Task: estimate the DD-PBE0 on HSE06 geometries result for a phosphorus substitutional on carbon paired with a vanadium substitutional on silicon in 4H-silicon carbide (4H polytype, charge 0, spin 1, on the quasi-cubic site of C and the quasi-cubic site of Si, about C3v symmetry, nucleus: Si with 3 C at 1.86 to 1.88 Å and 1 P at 2.15 Å, 3.72 Å from the atom with the most spin, mean of 3 alike) (remark: the isotropic part lacks core polarization).
Answer: ²⁹Si Fermi contact term -10.8 MHz and ²⁹Si dipolar hyperfine coupling T (A∥ = a_iso + 2T) -1.02 MHz

Task: estimate the HSE06 result for Se on Si's site next to interstitial Cl in diamond cubic Si [Fd-3m] (charge 0, spin 1/2, about Cs symmetry, nucleus: Si with 3 Si at 2.33 to 2.36 Å and 1 Se at 2.46 Å, with the most spin, mean of 2 alike) (remark: probably depends on the cell's size; sensitive to the k-mesh; the isotropic part lacks core polarization).
Answer: ²⁹Si Fermi contact term -6.96 MHz and ²⁹Si dipolar hyperfine coupling T (A∥ = a_iso + 2T) -6.27 MHz